Relaxed structures from a DFT study of an ordered monolayer of the carboxylic acid C13H26O2 (R-COOH → RCOO* + H*, R = dodecyl, H* on a surface anion) on bare tetragonal SrTiO3(001), SrO-ended

They can include metastable forms, forms that only their symmetry keeps from distorting, and reference structures, such as a clean host or a free molecule. Many lattices were held, and may come from another functional. Learned potentials proposed many of the starting structures, and made any amorphous part.

A slab (39 C, 78 H, 34 O, 12 Sr and 8 Ti atoms), relaxed in rev-vdW-DF2 with the first 20 atoms held:
171
Lattice="5.5023 0 0 0 11.0046 0 0 0 42" pbc="T T F"
O 5.495 0.001 1
O 2.754 2.752 1
O 5.495 5.503 1
O 2.754 8.255 1
Sr 2.751 0.003 1.193
Sr 5.499 2.754 1.193
Sr 2.751 5.505 1.193
Sr 5.499 8.256 1.193
Ti 5.501 0.002 2.918
O 1.31 1.441 2.95
Ti 2.749 2.753 2.918
Ti 5.501 5.505 2.918
O 1.31 6.943 2.95
Ti 2.749 8.256 2.918
O 4.061 1.313 2.957
O 4.188 4.064 2.958
O 1.437 4.192 2.951
O 4.061 6.816 2.957
O 4.188 9.567 2.958
O 1.437 9.694 2.951
O 5.477 0.002 4.939
O 2.779 2.751 4.911
Sr 2.756 0.044 4.959
Sr 5.491 2.753 5.015
Sr 2.732 5.451 5.001
O 0.041 5.553 4.976
O 2.724 8.198 4.962
Sr 5.484 8.269 4.972
O 1.524 1.221 6.82
Ti 5.499 0.048 6.856
O 1.273 4.065 6.923
O 4.02 4.264 6.904
Ti 5.466 5.482 6.881
O 4.255 7.008 6.911
Ti 2.735 8.253 6.867
O 1.282 9.506 6.871
O 4.035 9.739 6.898
O 4.291 1.471 6.995
Ti 2.708 2.75 7.024
O 1.497 6.783 7.13
Sr 2.751 0.069 8.835
O 2.704 2.687 8.82
Sr 5.483 8.291 8.778
O 0.225 10.822 8.935
Sr 2.68 5.332 8.997
O 5.277 5.406 8.99
O 2.947 8.503 8.966
Sr 5.301 2.884 9.506
H 5.36 0.146 9.799
H 0.181 5.775 9.806
H 2.577 8.071 9.772
O 1.464 6.923 10.627
O 4.448 0.987 10.903
O 3.688 4.218 11.05
O 1.47 3.877 11.11
O 5.189 8.085 11.332
O 2.579 10.842 11.353
C 2.623 3.833 11.649
C 0.711 7.395 11.585
C 3.724 0.242 11.69
H 5.339 10.479 12.829
H 2.074 6.616 13.047
C 1.071 7.073 13.017
C 4.319 10.858 13.026
H 1.649 1.549 13.129
C 2.788 3.394 13.09
H 5.492 5.192 13.114
H 3.785 2.929 13.174
H 3.465 8.901 13.201
H 4.455 0.783 13.612
H 0.725 2.98 13.604
H 4.536 6.611 13.579
H 1.109 8.026 13.572
C 1.714 2.496 13.697
H 2.859 4.333 13.675
C 0.033 6.145 13.672
C 3.477 9.839 13.784
H 2.431 10.195 13.817
C 0.357 5.896 15.147
H 3.069 1.811 15.236
C 2.04 2.218 15.166
H 1.384 5.486 15.232
H 5.001 9.185 15.188
C 3.961 9.57 15.206
H 1.075 0.289 15.343
H 4.882 3.971 15.33
H 3.071 7.608 15.413
H 2.066 3.179 15.718
H 0.376 6.864 15.684
H 0.056 1.65 15.83
H 3.857 5.344 15.768
H 3.999 10.521 15.772
C 1.091 1.258 15.877
C 4.889 4.947 15.852
C 3.061 8.58 15.944
H 2.014 8.941 15.892
C 1.483 1.031 17.338
C 5.228 4.731 17.327
H 2.529 0.663 17.379
H 0.767 4.361 17.411
C 3.436 8.365 17.408
H 4.311 2.778 17.519
H 4.48 7.997 17.474
H 2.528 6.41 17.609
H 0.594 10.076 17.564
H 1.486 2.003 17.87
H 5.212 5.705 17.854
H 3.425 9.338 17.936
H 5.031 0.404 18.023
C 4.292 3.754 18.04
H 3.248 4.119 17.96
H 1.463 7.751 18.044
C 0.578 0.05 18.08
C 2.508 7.388 18.128
C 4.644 3.55 19.514
C 0.965 10.863 19.546
H 0.189 3.194 19.592
C 2.855 7.191 19.602
H 2.017 10.517 19.606
H 3.754 1.587 19.724
H 3.902 6.835 19.687
H 1.958 5.231 19.806
H 0.098 8.894 19.78
H 4.62 4.527 20.036
H 0.941 0.838 20.063
H 2.827 8.169 20.12
C 3.726 2.567 20.24
H 2.677 2.918 20.163
H 0.883 6.565 20.236
H 4.516 10.217 20.219
C 1.93 6.21 20.321
C 0.066 9.876 20.29
C 4.09 2.378 21.713
H 5.142 2.033 21.785
C 2.283 6.021 21.796
H 1.494 9.354 21.829
C 0.442 9.699 21.76
H 3.216 0.41 21.938
H 3.332 5.671 21.877
H 1.398 4.057 22.008
H 5.071 7.733 22
H 4.061 3.358 22.226
H 2.252 7.001 22.31
H 0.415 10.683 22.267
H 2.134 1.733 22.381
H 0.318 5.385 22.445
H 3.991 9.06 22.435
C 3.186 1.391 22.451
C 1.368 5.037 22.523
C 5.042 8.717 22.507
C 3.563 1.204 23.922
H 4.613 0.863 23.984
C 1.728 4.844 23.997
H 0.964 8.191 24.044
C 5.417 8.538 23.978
H 2.777 4.499 24.069
H 0.83 2.868 24.211
H 4.522 6.564 24.23
H 2.679 10.229 24.167
H 3.532 2.184 24.434
H 1.695 5.822 24.513
H 5.39 9.52 24.485
H 1.61 0.558 24.65
C 2.658 0.214 24.652
C 0.811 3.851 24.709
H 5.268 4.203 24.701
C 4.505 7.555 24.712
H 3.46 7.906 24.706
H 2.963 0.08 25.702
H 1.106 3.703 25.76
H 4.808 7.424 25.763

A slab (39 C, 78 H, 34 O, 12 Sr and 8 Ti atoms), relaxed in rev-vdW-DF2 with the first 20 atoms held:
171
Lattice="5.5023 0 0 0 11.0046 0 0 0 42" pbc="T T F"
O 5.495 0.001 1
O 2.754 2.752 1
O 5.495 5.503 1
O 2.754 8.255 1
Sr 2.751 0.003 1.193
Sr 5.499 2.754 1.193
Sr 2.751 5.505 1.193
Sr 5.499 8.256 1.193
Ti 5.501 0.002 2.918
O 1.31 1.441 2.95
Ti 2.749 2.753 2.918
Ti 5.501 5.505 2.918
O 1.31 6.943 2.95
Ti 2.749 8.256 2.918
O 4.061 1.313 2.957
O 4.188 4.064 2.958
O 1.437 4.192 2.951
O 4.061 6.816 2.957
O 4.188 9.567 2.958
O 1.437 9.694 2.951
O 5.477 0.002 4.94
O 2.779 2.75 4.911
Sr 2.757 0.045 4.959
Sr 5.49 2.753 5.015
Sr 2.733 5.449 5.001
O 0.041 5.55 4.976
O 2.724 8.199 4.961
Sr 5.484 8.269 4.97
O 1.526 1.219 6.821
Ti 5.501 0.049 6.856
O 1.273 4.062 6.925
O 4.019 4.264 6.906
Ti 5.467 5.481 6.881
O 4.256 7.008 6.909
Ti 2.735 8.254 6.866
O 1.282 9.504 6.87
O 4.035 9.739 6.898
O 4.293 1.471 6.996
Ti 2.708 2.75 7.026
O 1.499 6.781 7.127
Sr 2.753 0.068 8.836
O 2.704 2.686 8.822
Sr 5.483 8.292 8.774
O 0.227 10.821 8.935
Sr 2.682 5.331 8.997
O 5.278 5.405 8.99
O 2.946 8.502 8.964
Sr 5.304 2.884 9.507
H 5.363 0.146 9.8
H 0.182 5.78 9.804
H 2.58 8.071 9.772
O 1.463 6.918 10.628
O 4.45 0.988 10.903
O 1.472 3.871 11.117
O 3.69 4.218 11.05
O 5.192 8.09 11.324
O 2.591 10.83 11.354
C 0.713 7.402 11.582
C 3.732 0.241 11.692
C 2.627 3.833 11.654
H 5.353 10.501 12.839
C 1.075 7.093 13.017
C 4.328 10.868 13.032
H 1.678 1.545 13.149
C 2.795 3.403 13.098
H 0.025 5.195 13.124
H 2.084 6.65 13.051
H 3.797 2.949 13.185
H 3.503 8.9 13.22
H 4.452 0.798 13.614
H 0.735 2.968 13.606
H 4.545 6.6 13.573
H 1.098 8.049 13.567
C 1.73 2.497 13.708
H 2.856 4.346 13.677
C 0.049 6.153 13.675
C 3.495 9.844 13.793
H 2.443 10.183 13.813
C 2.051 2.237 15.182
H 1.403 5.533 15.249
C 0.368 5.921 15.153
H 5.019 9.235 15.218
C 3.971 9.596 15.222
H 3.087 1.849 15.262
H 4.933 3.977 15.347
H 1.124 0.29 15.372
H 3.125 7.616 15.438
H 2.056 3.202 15.727
H 0.364 6.893 15.684
H 0.07 1.635 15.827
H 3.876 5.332 15.762
H 3.983 10.552 15.781
C 1.113 1.265 15.894
C 4.915 4.958 15.859
H 2.031 8.927 15.893
C 3.086 8.592 15.96
C 5.245 4.765 17.34
H 2.546 0.731 17.422
C 1.491 1.066 17.362
H 0.793 4.422 17.436
C 3.45 8.399 17.43
H 4.376 2.791 17.546
H 4.503 8.06 17.511
H 2.595 6.42 17.641
H 0.656 10.087 17.596
H 1.457 2.043 17.884
H 5.201 5.744 17.856
H 3.407 9.376 17.95
H 5.05 0.387 18.032
H 3.276 4.109 17.963
H 1.486 7.735 18.046
C 0.606 0.066 18.103
C 4.329 3.773 18.056
C 2.54 7.403 18.148
C 4.674 3.595 19.535
H 0.228 3.271 19.625
C 2.872 7.233 19.629
H 2.045 10.588 19.647
C 0.984 10.904 19.575
H 3.927 6.907 19.732
H 3.838 1.609 19.757
H 2.026 5.252 19.846
H 0.171 8.913 19.822
H 4.617 4.576 20.046
H 0.929 0.883 20.081
H 2.812 8.217 20.134
H 2.72 2.912 20.171
H 0.91 6.561 20.248
H 4.548 10.209 20.238
C 3.778 2.593 20.262
C 1.965 6.237 20.349
C 0.107 9.899 20.32
C 4.133 2.43 21.74
H 5.191 2.111 21.827
C 2.306 6.075 21.83
C 0.475 9.748 21.796
H 3.363 5.753 21.926
H 1.535 9.433 21.877
H 3.3 0.446 21.98
H 1.465 4.094 22.058
H 5.154 7.762 22.051
H 4.075 3.416 22.241
H 2.247 7.061 22.33
H 0.417 10.737 22.291
H 2.185 1.75 22.4
C 3.244 1.432 22.481
H 0.352 5.4 22.474
C 5.096 8.751 22.547
H 4.036 9.065 22.464
C 1.409 5.078 22.562
H 4.671 0.953 24.03
C 3.613 1.27 23.957
C 1.768 4.911 24.039
C 5.464 8.598 24.023
H 2.824 4.591 24.118
H 1.018 8.278 24.099
H 2.769 10.28 24.214
H 0.914 2.918 24.276
H 4.611 6.608 24.288
H 3.558 2.255 24.457
H 1.712 5.893 24.543
H 5.411 9.586 24.517
C 2.725 0.268 24.692
H 1.671 0.59 24.682
H 5.321 4.234 24.748
H 3.518 7.93 24.748
C 0.872 3.906 24.762
C 4.571 7.603 24.761
H 3.029 0.148 25.744
H 1.169 3.776 25.815
H 4.873 7.486 25.815

A slab (39 C, 78 H, 34 O, 12 Sr and 8 Ti atoms), relaxed in rev-vdW-DF2 with the first 20 atoms held:
171
Lattice="5.5023 0 0 0 11.0046 0 0 0 42" pbc="T T F"
O 5.495 0.001 1
O 2.754 2.752 1
O 5.495 5.503 1
O 2.754 8.255 1
Sr 2.751 0.003 1.193
Sr 5.499 2.754 1.193
Sr 2.751 5.505 1.193
Sr 5.499 8.256 1.193
Ti 5.501 0.002 2.918
O 1.31 1.441 2.95
Ti 2.749 2.753 2.918
Ti 5.501 5.505 2.918
O 1.31 6.943 2.95
Ti 2.749 8.256 2.918
O 4.061 1.313 2.957
O 4.188 4.064 2.958
O 1.437 4.192 2.951
O 4.061 6.816 2.957
O 4.188 9.567 2.958
O 1.437 9.694 2.951
O 5.477 0.004 4.94
O 2.781 2.751 4.912
Sr 2.756 0.045 4.959
Sr 5.491 2.753 5.016
Sr 2.734 5.448 5.003
O 0.04 5.552 4.977
O 2.726 8.198 4.962
Sr 5.484 8.269 4.972
O 1.526 1.22 6.821
Ti 5.5 0.049 6.856
O 1.273 4.063 6.922
O 4.019 4.265 6.909
Ti 5.469 5.481 6.881
O 4.256 7.008 6.913
Ti 2.735 8.253 6.867
O 1.282 9.505 6.871
O 4.035 9.741 6.898
O 4.293 1.473 6.998
Ti 2.709 2.749 7.026
O 1.499 6.782 7.129
Sr 2.753 0.069 8.839
O 2.698 2.688 8.824
Sr 5.484 8.293 8.779
O 0.228 10.818 8.937
Sr 2.692 5.331 8.995
O 5.284 5.407 8.992
O 2.946 8.506 8.965
Sr 5.314 2.893 9.515
H 5.362 0.151 9.797
H 0.195 5.786 9.801
H 2.581 8.069 9.77
O 1.476 6.911 10.626
O 4.453 0.994 10.901
O 1.479 3.87 11.131
O 3.696 4.223 11.055
O 5.199 8.069 11.331
O 2.6 10.828 11.359
C 0.727 7.389 11.584
C 3.74 0.246 11.693
C 2.636 3.836 11.663
H 5.37 10.522 12.838
H 2.109 6.64 13.044
C 1.1 7.083 13.017
C 4.341 10.878 13.033
C 2.811 3.41 13.108
H 0.05 5.187 13.14
H 1.709 1.543 13.167
H 3.816 2.963 13.194
H 3.537 8.902 13.221
H 4.456 0.809 13.614
H 0.755 2.959 13.619
H 4.573 6.594 13.586
H 1.13 8.042 13.565
C 1.754 2.497 13.722
H 2.866 4.355 13.686
C 0.077 6.147 13.686
C 3.52 9.846 13.794
H 2.465 10.175 13.816
C 2.077 2.243 15.197
C 0.402 5.921 15.165
H 5.053 9.256 15.218
C 4 9.602 15.223
H 3.119 1.871 15.278
H 1.439 5.541 15.259
H 1.179 0.283 15.382
H 4.982 3.971 15.363
H 3.182 7.61 15.432
H 2.068 3.209 15.741
H 0.392 6.895 15.693
H 0.106 1.611 15.842
H 3.915 5.317 15.778
H 3.998 10.557 15.785
C 1.155 1.257 15.907
C 4.957 4.952 15.874
H 2.069 8.903 15.889
C 3.129 8.583 15.957
H 2.597 0.742 17.433
C 1.536 1.058 17.375
C 5.29 4.762 17.355
C 3.493 8.392 17.427
H 0.842 4.432 17.451
H 4.551 8.069 17.508
H 4.444 2.778 17.553
H 2.667 6.4 17.631
H 0.738 10.064 17.599
H 1.486 2.032 17.901
H 5.234 5.739 17.873
H 3.435 9.366 17.949
H 5.107 0.341 18.038
H 3.329 4.08 17.976
H 1.539 7.696 18.04
C 0.669 0.039 18.111
C 4.385 3.756 18.068
C 2.597 7.38 18.141
C 4.733 3.574 19.546
H 0.292 3.267 19.635
C 2.931 7.209 19.621
C 1.046 10.877 19.583
H 3.991 6.901 19.725
H 2.111 10.578 19.656
H 3.927 1.574 19.752
H 2.115 5.214 19.826
H 0.261 8.873 19.815
H 0.974 0.853 20.093
H 4.66 4.55 20.064
H 2.854 8.189 20.131
H 2.79 2.856 20.18
H 0.979 6.504 20.236
H 4.619 10.15 20.237
C 3.853 2.552 20.266
C 2.039 6.195 20.335
C 0.182 9.855 20.32
C 4.213 2.379 21.742
H 5.275 2.075 21.825
C 2.383 6.027 21.815
C 0.548 9.699 21.796
H 3.445 5.722 21.909
H 1.612 9.399 21.878
H 3.405 0.382 21.96
H 1.567 4.033 22.023
H 5.252 7.701 22.033
H 4.141 3.359 22.253
H 2.307 7.008 22.323
H 0.475 10.683 22.298
H 2.275 1.666 22.395
C 3.338 1.361 22.473
C 1.501 5.011 22.539
H 0.44 5.321 22.457
C 5.181 8.684 22.538
H 4.117 8.985 22.457
C 3.708 1.185 23.947
H 4.768 0.874 24.017
C 1.865 4.831 24.013
C 0.049 8.524 24.013
H 2.924 4.516 24.086
H 1.109 8.214 24.086
H 1.025 2.83 24.234
H 2.875 10.187 24.18
H 4.716 6.524 24.265
H 3.646 2.163 24.459
H 1.804 5.808 24.527
H 5.489 9.507 24.515
C 2.826 0.169 24.669
H 1.769 0.485 24.662
C 0.977 3.814 24.727
H 5.424 4.135 24.717
C 4.669 7.514 24.745
H 3.612 7.832 24.737
H 3.129 0.038 25.72
H 1.275 3.678 25.779
H 4.974 7.393 25.797

A slab (28 O, 12 Sr and 8 Ti atoms), relaxed in rev-vdW-DF2 with the first 20 atoms held:
48
Lattice="5.5023 0 0 0 11.0046 0 0 0 42" pbc="T T F"
O 5.495 0.001 1
O 2.754 2.752 1
O 5.495 5.503 1
O 2.754 8.255 1
Sr 2.751 0.003 1.193
Sr 5.499 2.754 1.193
Sr 2.751 5.505 1.193
Sr 5.499 8.256 1.193
Ti 5.501 0.002 2.918
O 1.31 1.441 2.95
Ti 2.749 2.753 2.918
Ti 5.501 5.505 2.918
O 1.31 6.943 2.95
Ti 2.749 8.256 2.918
O 4.061 1.313 2.957
O 4.188 4.064 2.958
O 1.437 4.192 2.951
O 4.061 6.816 2.957
O 4.188 9.567 2.958
O 1.437 9.694 2.951
O 0.002 0.001 4.941
Sr 2.753 0 4.94
Sr 0.001 2.753 4.937
O 2.744 2.757 4.94
O 0.002 5.5 4.942
Sr 2.751 5.503 4.937
Sr 0.001 8.255 4.939
O 2.742 8.256 4.941
O 1.511 1.24 6.917
O 4.262 1.516 6.91
O 1.237 3.991 6.924
O 3.988 4.266 6.919
O 1.51 6.743 6.917
O 4.262 7.017 6.912
O 1.234 9.493 6.925
O 3.984 9.77 6.913
Ti 0 0 6.952
Ti 2.751 2.752 6.952
Ti 5.501 5.502 6.952
Ti 2.75 8.254 6.953
Sr 2.754 0.005 8.723
Sr 5.5 2.745 8.723
Sr 2.747 5.506 8.722
Sr 5.5 8.247 8.723
O 5.491 0.011 8.892
O 2.754 2.744 8.895
O 5.501 5.512 8.894
O 2.753 8.25 8.893

A slab (13 C, 26 H, 16 O, 6 Sr and 4 Ti atoms), relaxed in rev-vdW-DF2 with the first 10 atoms held:
65
Lattice="5.5023 0 0 0 5.5023 0 0 0 42" pbc="T T F"
O 5.495 0.001 1
O 2.754 2.752 1
Sr 2.751 0.003 1.193
Sr 5.499 2.754 1.193
Ti 5.501 0.002 2.918
O 1.31 1.441 2.95
Ti 2.749 2.753 2.918
O 4.061 1.313 2.957
O 4.188 4.064 2.958
O 1.437 4.192 2.951
O 0.012 0.072 4.932
Sr 2.741 0.023 4.987
O 2.759 2.658 4.957
Sr 5.485 2.748 4.958
Ti 2.759 2.806 6.834
O 1.261 3.976 6.798
O 3.984 4.232 6.834
Ti 0.03 0.008 7.016
O 1.52 1.278 7.094
O 4.221 1.497 7.056
Sr 0.023 2.787 8.822
O 5.5 5.236 8.812
Sr 2.857 0.143 8.994
O 2.812 3.126 9.056
H 2.617 2.689 9.911
O 1.235 1.434 10.739
O 4.489 1.393 10.798
C 0.122 0.929 11.145
H 4.121 3.938 11.456
H 1.013 4.597 11.806
C 0.197 5.274 12.124
C 4.408 4.498 12.368
H 3.588 5.209 12.576
H 3.113 2.035 12.904
H 0.548 0.213 13.078
H 5.436 2.857 13.329
C 4.565 3.513 13.527
C 3.339 2.642 13.801
H 2.454 3.287 13.97
H 2.247 0.114 14.425
H 4.82 4.084 14.443
H 4.47 1.142 14.875
C 3.545 1.736 15.017
C 2.382 0.785 15.295
H 1.442 1.366 15.383
H 3.726 2.364 15.913
H 1.297 3.8 15.951
H 3.518 4.866 16.465
C 2.575 5.44 16.553
C 1.42 4.474 16.821
H 0.474 5.047 16.895
H 2.705 0.606 17.427
H 0.321 2.002 17.477
H 2.546 3.059 18.008
C 1.604 3.636 18.086
C 0.445 2.674 18.348
H 5.003 3.249 18.424
H 4.809 0.199 19.008
H 1.729 4.307 18.958
H 1.562 1.255 19.534
C 0.622 1.832 19.613
C 4.955 0.88 19.863
H 4.016 1.44 20.005
H 0.749 2.505 20.482
H 5.116 0.26 20.76

A slab (13 C, 26 H, 16 O, 6 Sr and 4 Ti atoms), relaxed in rev-vdW-DF2 with the first 10 atoms held:
65
Lattice="5.5023 0 0 0 5.5023 0 0 0 42" pbc="T T F"
O 5.495 0.001 1
O 2.754 2.752 1
Sr 2.751 0.003 1.193
Sr 5.499 2.754 1.193
Ti 5.501 0.002 2.918
O 1.31 1.441 2.95
Ti 2.749 2.753 2.918
O 4.061 1.313 2.957
O 4.188 4.064 2.958
O 1.437 4.192 2.951
O 0.041 0.019 4.932
Sr 2.745 0.01 4.973
O 2.708 2.717 4.955
Sr 5.5 2.761 4.972
Ti 2.756 2.762 6.843
O 4.023 4.2 6.85
O 4.215 1.482 6.916
O 1.299 4.015 6.947
Ti 0.003 0.008 7.01
O 1.492 1.299 7.035
Sr 5.471 2.779 8.834
O 5.41 5.42 8.844
Sr 2.795 5.488 8.849
O 2.96 2.88 9.027
H 2.452 2.615 9.85
O 1.135 2.101 10.874
O 2.294 0.217 11.247
C 1.276 0.946 11.439
H 4.897 0.051 11.528
C 0.116 0.445 12.272
H 5.109 1.308 12.731
H 1.121 4.123 12.844
H 4.199 3.625 12.906
C 0.429 4.857 13.293
C 4.661 4.147 13.768
H 3.911 4.893 14.094
H 0.958 5.301 14.158
H 3.298 1.793 14.405
H 0.222 2.456 14.612
C 4.91 3.152 14.9
C 3.669 2.348 15.29
H 2.853 3.043 15.572
H 5.285 3.698 15.789
H 2.342 5.481 15.958
H 4.75 0.685 16.155
C 3.927 1.371 16.437
C 2.699 0.553 16.836
H 1.871 1.238 17.105
H 4.291 1.935 17.318
H 1.391 3.692 17.481
H 3.789 4.409 17.724
C 2.957 5.089 17.994
C 1.727 4.261 18.37
H 0.891 4.941 18.628
H 3.306 0.156 18.879
H 0.414 1.89 18.974
H 2.8 2.611 19.27
C 1.963 3.289 19.526
C 0.726 2.457 19.871
H 5.387 3.136 20.108
H 2.288 3.852 20.423
H 1.787 0.802 20.815
C 0.952 1.49 21.032
H 0.058 0.878 21.232
H 1.203 2.034 21.958

A slab (13 C, 26 H, 16 O, 6 Sr and 4 Ti atoms), relaxed in rev-vdW-DF2 with the first 10 atoms held:
65
Lattice="5.5023 0 0 0 5.5023 0 0 0 42" pbc="T T F"
O 5.495 0.001 1
O 2.754 2.752 1
Sr 2.751 0.003 1.193
Sr 5.499 2.754 1.193
Ti 5.501 0.002 2.918
O 1.31 1.441 2.95
Ti 2.749 2.753 2.918
O 4.061 1.313 2.957
O 4.188 4.064 2.958
O 1.437 4.192 2.951
O 2.76 2.679 4.932
Sr 2.741 0.004 4.961
O 0.008 0.101 4.957
Sr 5.488 2.729 4.982
O 1.236 4.02 6.811
O 4.022 4.272 6.813
Ti 0.025 5.45 6.832
Ti 2.779 2.746 7.015
O 1.471 1.247 7.061
O 4.264 1.473 7.093
O 2.711 3.025 8.81
Sr 2.821 5.472 8.822
Sr 0.083 2.615 8.988
O 0.012 5.127 9.054
H 0.103 0.067 9.922
O 3.913 1.398 10.741
O 1.666 1.296 10.781
C 2.778 1.83 11.139
H 4.264 4.337 11.419
H 1.886 3.649 11.833
C 2.719 2.981 12.125
C 4.006 3.774 12.338
H 4.841 3.074 12.526
H 5.297 0.746 12.859
H 2.401 2.532 13.086
H 2.985 5.405 13.321
C 3.865 4.755 13.502
C 5.088 0.133 13.756
H 0.479 4.997 13.908
H 0.675 2.659 14.369
H 3.631 4.181 14.421
H 3.965 1.621 14.857
C 4.897 1.032 14.981
C 0.556 1.99 15.242
H 1.5 1.413 15.318
H 4.735 0.399 15.876
H 1.642 4.482 15.876
H 4.935 3.411 16.426
C 0.379 2.839 16.501
C 1.536 3.807 16.748
H 2.485 3.236 16.805
H 2.643 0.782 17.385
H 0.263 2.173 17.378
C 1.376 4.646 18.016
H 0.431 5.222 17.956
C 2.539 0.107 18.256
H 3.485 5.034 18.309
H 3.69 2.582 18.907
H 1.268 3.975 18.891
C 2.388 0.943 19.528
H 1.448 1.522 19.47
C 3.562 1.894 19.76
H 4.506 1.335 19.877
H 2.278 0.266 20.396
H 3.42 2.506 20.665

A slab (14 O, 6 Sr and 4 Ti atoms), relaxed in rev-vdW-DF2 with the first 10 atoms held:
24
Lattice="5.5023 0 0 0 5.5023 0 0 0 42" pbc="T T F"
O 5.495 0.001 1
O 2.754 2.752 1
Sr 2.751 0.003 1.193
Sr 5.499 2.754 1.193
Ti 5.501 0.002 2.918
O 1.31 1.441 2.95
Ti 2.749 2.753 2.918
O 4.061 1.313 2.957
O 4.188 4.064 2.958
O 1.437 4.192 2.951
O 0.004 0 4.94
Sr 2.749 0.001 4.937
Sr 5.501 2.749 4.937
O 2.745 2.755 4.941
O 1.513 1.238 6.917
O 4.265 1.516 6.911
O 1.236 3.989 6.925
O 3.986 4.267 6.919
Ti 5.499 0 6.954
Ti 2.748 2.751 6.952
Sr 2.746 0 8.723
Sr 5.497 2.744 8.722
O 5.499 0.011 8.894
O 2.756 2.747 8.893
